DFT results

| crystal | case | method | remark | Zn 2p chemical shift in binding energy, referenced to the average of all Zn sites in the defect-free film [eV] |
|---|---|---|---|---|
| low-density a-InGaZnO4 (ρ = 4.75 g/cm³) | Zn atom (neighbours O at 1.88, 1.97 and 1.98 Å; H at 1.74 Å; nearest metal In at 2.99 Å; 1.74 Å from the defect) at an O vacancy holding one H (charge +1; as H on metal; the missing O was bonded to 1 In, 1 Ga and 1 Zn; nearest metals In at 2.0 Å, Zn at 2.0 Å, Ga at 3.4 Å, In at 3.6 Å and Zn at 4.1 Å) | HSE06 ΔSCF on r2SCAN geometries | not checked against measurements; a learned potential made the glass; without the cell's charged background, about 0.2 eV higher per unit of positive charge | 0.24 |